{"formula": "Ba₃SrTaNbO₉", "sg": "P3m1", "xc": "DFT (LDA)", "remark": "doubtful: it includes the strain energy of another functional's geometry", "mixing energy relative to Ba₃SrNb₂O₉ and Ba₃SrTa₂O₉ in the P3̄m1 structure [meV atom⁻¹]": -0.117}